Computed values

Compound & System & Theory & Remark & Removal energy (at the easiest site found, with any ligands taken from the surface) [eV] \\
\hline
H/Al(110) with 4.4 H atoms nm⁻² adsorbed on the originally clean surface & removal of one surface atom as AlH(g), 0.90 nm² surface cell & r2SCAN+rVV10 & not checked against measurements; a rebuilt layer, which a real surface needn't reach; an upper bound & 3.47 \\
AlN(10-10), with one NH2 on each top Al and one H on each top N, after adsorbing 1.1 HCl per nm² & removal of one surface atom as NH3(g), 0.93 nm² surface cell & r2SCAN+rVV10 & not checked against measurements; an upper bound & 0.67 \\
hydroxylated rutile SnO2(110), with 4.7 terminal OH and 4.7 bridging OH per nm², after adsorbing 6.2 HCl per nm² & removal of one surface atom as H2O(g), 1.29 nm² surface cell & r2SCAN+rVV10 & not checked against measurements; an upper bound; sensitive to the slab's thickness & 1.16 \\
Si(100)-(2×1), with one H on each dimer atom, after replacing 3.4 H per nm² by I & removal of one surface atom as SiI4(g), 1.18 nm² cell & RPBE//r2SCAN+rVV10 & not checked against measurements; an upper bound & 5.94 \\
H/InP(110) with 2.7 H atoms nm⁻² adsorbed on the originally clean surface & removal of one surface atom as PH3(g), 1.47 nm² surface cell & rev-vdW-DF2//r2SCAN+rVV10 & not checked against measurements; an upper bound & 0.91 \\
initially bare Si0.5Ge0.5(100), with buckled dimers (p(2×2)), after adsorbing 6.5 Br per nm² & removal of one surface atom as SiBr(g), 1.23 nm² surface cell & rev-vdW-DF2//r2SCAN+rVV10 & not checked against measurements; an upper bound; one random arrangement of the alloy & 4.81 \\
clean (110) surface of RuAl & removal of one surface atom as Ru(g), 1.00 nm² surface cell & r2SCAN+rVV10 & not checked against measurements; an upper bound; r2SCAN+rVV10's magnetism here may be an artefact & 7.37 \\
initially bare cubic TaN(100), after replacing 10.4 N per nm² by O & removal of one surface atom as TaO2(g), 0.77 nm² surface cell & r2SCAN+rVV10 & not checked against measurements; a rebuilt layer, which a real surface needn't reach; an upper bound; its electronic state is in doubt; r2SCAN+rVV10's magnetism here may be an artefact; the starting surface has a lower form & 9.96 \\